Calculated properties

alpha-Al2O3 (R-3c, No. 167), Cu-La pair (Cu_i–La_Al), charge 0, spin 1/2, about C1 symmetry, nucleus: Cu with 3 O at 1.95 to 2.00 Å and 1 Al at 2.17 Å, part of the defect and with the most spin / DD-PBE0 on HSE06 geometries (remark: not checked against measurements; this charge is never the stable one) / quadrupole coupling eQVzz/h of ⁶³Cu: 16.8 MHz
Ta2N (P-3m1), free-standing 0.47 nm diameter [2-1-10] nanowire, 4 atoms per repeat, as Ta2N2 / r2SCAN (remark: not checked against measurements; magnetic here, unlike the bulk, perhaps spuriously) / excess energy over the bulk crystal (0 K, surplus atoms referred to N2): 1.378 eV/atom / excess energy per nominal surface area (0 K, surplus atoms referred to N2): 1.94 J/m²
clean Cu(110), surface Cu atom (bonded to 7 Cu, and to Cl of the adsorbate; 0.1 Å above the adsorbate-free surface's top heavy atom; one of 2 alike) beside the adsorbed product of the step MoO2Cl2 → MoO2Cl* + Cl*, 0.93 nm⁻² coverage / PBEsol ΔSCF on r2SCAN+rVV10 geometries (remark: its lab check passed, but had no case like this; not fully relaxed in its magnetic state; the product may have lower forms) / core-level Cu 2p3/2 binding energy (from the Fermi level, calibrated to one measured line): 932.41 eV / core-level Cu 2p3/2 binding-energy shift (relative to the substrate's own line): -0.40 eV
baddeleyite (ZrO2), substitutional Tc impurity at the Zr site (TcZr), charge 0, spin 3/2, about C1 symmetry, nucleus: O with 1 Tc at 2.02 Å and 2 Zr at 2.12 to 2.18 Å, 2.02 Å from the atom with the most spin / HSE06 / isotropic ¹⁷O hyperfine coupling a: 0.25 MHz / axial ¹⁷O hyperfine coupling b (A∥ = a + 2b): 2.84 MHz / quadrupole coupling eQVzz/h of ¹⁷O: -3.86 MHz / field-gradient asymmetry η: 0.25 / net spin on the atom (in its Voronoi cell): 0.087 electrons / net p spin on the atom (in its PAW sphere): 0.043 electrons
amorphous In-Ga-Zn oxide (In:Ga:Zn = 1:2:1), O atom (bonded to 1 In and 2 Ga; 3.04 Å from the defect) at an O vacancy holding two H (charge +2; as one H on metal and a hydroxyl; the missing O was bonded to 2 Ga and 1 Zn; nearest metals Ga at 1.6 Å, Zn at 2.7 Å, Ga at 2.8 Å, Ga at 2.8 Å and Ga at 3.1 Å) / HSE06 on r2SCAN geometries (remark: such values missed their lab check; a learned potential made the glass) / quadrupole coupling C_Q of ¹⁷O: -3.16 MHz
α-cristobalite SiO2(101) with 4.9 single silanols per nm², after adding 4.9 HCl per nm², one impact of a neutral 25 eV Ar atom, incident along the normal, aimed at a point 0.1 Å from the highest Si atom, on a line that passes 1.42 Å from Cl 2.3 Å above the top and 0.07 Å from H 0.8 Å above the top, slab at 0 K / r2SCAN+rVV10 on r2SCAN geometries (remark: not checked against measurements; one trajectory, not a mean) / lasting energy change (of the relaxed slab and whatever left it, at rest, over the untouched slab and the free projectile): 1.24 eV
substrate-free 1L 2H-MoTe2 with one Br adatom / rev-vdW-DF2 (remark: not checked against measurements) / binding energy of the free neutral atom to the sheet (positive if bound): 1.24 eV
reaction Ni(CH2CHCH2)(Cp)* → Ni(Cp)* + CH2CHCH2* on Al-terminated NiAl(100) / r2SCAN+rVV10//rev-vdW-DF2 (remark: this method puts whole depositions too far uphill) / reaction energy (each species adsorbed separately): -1.33 eV
Pt (Fm-3m), free-standing 1.13 nm thick (111) film, 5 atomic layers, with 7.5 N atoms/nm² adsorbed in an ordered layer on the top face / RPBE on rescaled PBEsol geometries / density of states at the Fermi level (per atom of the conductor): 1.92 states/(eV atom)
gas-phase ligand exchange Cu(P(CH3)3)(acac) + AlCl3 → Cu(P(CH3)3)Cl + Al(acac)Cl2, acac: acetylacetonate / transition-state theory with Eckart tunneling on ωB97M-V//ωB97X-D3(BJ) (remark: not checked against measurements; in ωB97M-V at 300 °C it's limited by collisions, so only an upper bound; a lower saddle may exist; overstated, as the saddle lies below the reactants) / log10 of the rate constant in cm³ molecule⁻¹ s⁻¹ (100 °C, high-pressure limit): -9.6 / log10 of the rate constant in cm³ molecule⁻¹ s⁻¹ (200 °C, high-pressure limit): -9.6 / log10 of the rate constant in cm³ molecule⁻¹ s⁻¹ (300 °C, high-pressure limit): -9.5 / log10 of the rate constant in cm³ molecule⁻¹ s⁻¹ (400 °C, high-pressure limit): -9.5
cubic ZnSe, substitutional Sb impurity at the Zn site (SbZn), charge +1, defect conc. 1E20 cm-3, w/o free-carrier scattering / r2SCAN + T-matrix and Boltzmann transport (remark: this method missed its lab check on dopants that give free carriers) / lattice thermal conductivity at 300 K (with only the defect's mass change): 16.0 W/(m K)
cubic Zn7MgSe8 (F-43m, No. 216), substitutional Bi impurity at the Mg site (BiMg), alloy with ordered site occupancies / DD-RSH-CAM (remark: this charge state isn't settled) / distance from the Bi atom to its nearest neighbour, Se (charge +2): 2.70 Å / displacement of the Bi atom from the lattice site (charge +2): 0.04 Å
symmetric Σ7 (321)[-111] tilt grain boundary in RuAl (CsCl structure) decorated with P on Ru sites, solute coverage of 3.0 nm⁻² / LAK + Landauer transport (remark: the same calculation in r2SCAN missed its lab check on pure metals' clean boundaries; the solute changed the boundary's structure; may not be converged) / specific resistance added to the clean boundary's: 0.5 fΩ m² / specific resistance: 1.68 fΩ m² / mean electron reflection probability: 69.6 % / Landauer conductance per area: 0.4147 ×10¹⁵ S/m²
hafnon (HfSiO4), F-Al pair (FO–AlSi), charge +1, spin 1/2, about C1 symmetry, nucleus: O with 1 Al at 1.79 Å and 2 Hf at 2.20 to 2.36 Å, with the most spin / r2SCAN on HSE06 geometries (remark: in a test radical the isotropic part was over 25% off the all-electron value) / isotropic ¹⁷O hyperfine coupling a: -73.8 MHz / axial ¹⁷O hyperfine coupling b (A∥ = a + 2b): -94.3 MHz
gaseous Nb(iPr)F4, name: tetrafluoro(isopropyl)niobium / G0W0@ωB97X-D3(BJ)//ωB97X-D3(BJ) (remark: not checked against measurements) / binding energy of occupied level 1 (counted from the highest, with levels of like energy grouped): 10.4 eV / binding energy of occupied level 2 (counted from the highest, with levels of like energy grouped): 13.0 eV / binding energy of occupied level 3 (counted from the highest, with levels of like energy grouped): 14.2 eV / binding energy of occupied level 4 (counted from the highest, with levels of like energy grouped): 14.6 eV / binding energy of occupied level 5 (counted from the highest, with levels of like energy grouped): 14.7 eV / binding energy of occupied level 6 (counted from the highest, with levels of like energy grouped): 14.7 eV
reaction Mo((CH3)3CNH)((CH3)3CN)N* → Mo((CH3)3CN)N* + (CH3)3CNH* on Mo/N-terminated β-Mo2N(001) / harmonic transition-state theory on optB88-vdW//rev-vdW-DF2 (remark: the same calculation in rev-vdW-DF2 missed its lab check on barriers; the program warned about an electronic state) / log10 of the backward rate constant in s⁻¹ (300 °C, per site at unit coverages): 9.6